{"formula": "MnAsO2At", "sg": "P21/m", "xc": "r²SCAN", "E_hull [meV/atom]": 167, "theoretical density [g/cc]": 6.57, "DFT+SOC formation energy [eV atom⁻¹]": -1.069}
{"formula": "δ-VO5P", "xc": "r2SCAN shifted to the HSE06 gap", "photon energy at which the direct absorption coefficient reaches 1 μm⁻¹ [eV]": 3.63, "calculated absorption onset energy minus bandgap [eV]": 0.21, "photon energy at which the direct absorption coefficient reaches 10 μm⁻¹ [eV]": 3.79, "coefficient of direct absorption for 589 nm light [per μm]": 0.00, "limiting efficiency of a 0.5-micrometre-thick solar cell based on the direct absorption spectrum [%]": 0.9}
{"formula": "Pu2Rb2O7", "sg": "P21/c", "xc": "r2SCAN+U", "heat of formation [eV atom⁻¹]": -2.56}
{"formula": "Sr3Te2O9", "sg": "P63/mmc", "xc": "r2SCAN shifted to the HSE06 gap", "photon energy at which the direct absorption coefficient reaches 1 μm⁻¹ [eV]": 4.87, "calculated absorption onset energy minus bandgap [eV]": 0.57, "photon energy at which the direct absorption coefficient reaches 10 μm⁻¹ [eV]": 5.60, "coefficient of direct absorption for 589 nm light [per μm]": 0.00, "limiting efficiency of a 0.5-micrometre-thick solar cell based on the direct absorption spectrum [%]": 0.0}
{"formula": "VB2F8", "sg": "C2/c", "xc": "r2SCAN+U shifted to the HSE06 gap", "photon energy at which the direct absorption coefficient reaches 1 μm⁻¹ [eV]": 8.96, "calculated absorption onset energy minus bandgap [eV]": 3.68, "photon energy at which the direct absorption coefficient reaches 10 μm⁻¹ [eV]": 10.75, "coefficient of direct absorption for 589 nm light [per μm]": 0.00, "limiting efficiency of a 0.5-micrometre-thick solar cell based on the direct absorption spectrum [%]": 0.0}
{"formula": "NiCrTe3", "sg": "R-3", "xc": "r²SCAN", "heat of formation [eV atom⁻¹]": -0.25}
{"formula": "NiCoYP2", "sg": "I-4m2", "xc": "r²SCAN", "minimum Co–P interatomic distance [Å]": 2.26, "minimum Ni–P interatomic distance [Å]": 2.26, "minimum Y–P interatomic distance [Å]": 2.95}
{"formula": "AuLa4N2", "sg": "Cmcm", "xc": "r²SCAN", "n(La 5d) per atom summed over filled states": 1.8, "lanthanum 5d band centre (filled states only, Fermi level at zero) [eV]": -1.95, "n(La 4f) per atom summed over filled states": 0.2, "lanthanum 4f band centre (filled states only, Fermi level at zero) [eV]": -2.04, "n(Au 5d) per atom summed over filled states": 9.5, "gold 5d band centre (filled states only, Fermi level at zero) [eV]": -4.97}
{"formula": "V2H3P4O16", "sg": "P1", "xc": "r2SCAN+U", "volume per atom [A^3/atom]": 10.6}
{"formula": "Ga4Hg11As4Br16", "sg": "C2/m", "xc": "r2SCAN+rVV10", "VBM-referenced center of mass of the occupied As 4s partial DOS [eV]": -10.66, "n(As 4p) per atom summed over filled states": 4.1, "VBM-referenced center of mass of the occupied As 4p partial DOS [eV]": -2.37, "n(Br 4p) per atom summed over filled states": 5.4, "VBM-referenced center of mass of the occupied Br 4p partial DOS [eV]": -2.15}
{"formula": "AlTm", "sg": "Pbcm", "xc": "r²SCAN", "remark": "metallic, and in good metals electrons carry most of the heat", "electronic thermal conductivity from the Wiedemann–Franz law at 300 K [W m⁻¹ K⁻¹]": 10, "B/G": 1.45, "longitudinal sound velocity vL [km s⁻¹]": 4.36, "transverse speed of sound [km s⁻¹]": 2.61, "average sound velocity [km s⁻¹]": 2.89, "ΘD [K]": 306, "κ_min [W m⁻¹ K⁻¹]": 0.67}
{"formula": "Bi2AlNa3", "sg": "Ibam", "xc": "r2SCAN+rVV10 shifted to the HSE06 gap", "calculated absorption onset energy minus bandgap [eV]": 0.23, "photon energy at which the direct absorption coefficient reaches 10 μm⁻¹ [eV]": 1.55, "coefficient of direct absorption for 589 nm light [per μm]": 37, "limiting efficiency of a 0.5-micrometre-thick solar cell based on the direct absorption spectrum [%]": 20.1}
{"formula": "Rh4ErB4", "sg": "P42/nmc", "xc": "r²SCAN", "Er 5d partial density of states at the Fermi level per eV per Er atom": 0.55, "Rh 4d partial density of states at the Fermi level per eV per Rh atom": 0.54, "B 2p partial density of states at the Fermi level per eV per B atom": 0.26}
{"formula": "Sr8Sb5I", "sg": "I-4", "xc": "r2SCAN+rVV10", "mean Bader atomic volume of strontium [Å³]": 21.7, "mean Bader atomic volume of antimony [Å³]": 55.0, "mean Bader atomic volume of iodine [Å³]": 49.7}
{"formula": "Ni3AgSi6", "sg": "R-3m", "xc": "r²SCAN", "average Bader charge of Ni [e]": -1.01, "average Bader charge of Ag [e]": -0.05, "average Bader charge of Si [e]": 0.51}
{"formula": "ordered CaI0.5Br1.5", "sg": "P-3m1", "xc": "r2SCAN+rVV10", "electron DOS mass mde [m_0]": 1.0, "300 K effective density of conduction-band states NC [cm⁻³]": 2.6e+19, "CB1–CB2 separation [eV]": 0.10, "hole effective mass [m_0]": 1.3, "mdh* [m_0]": 1.8, "effective DOS Nv (T = 300 K) [cm⁻³]": 6e+19}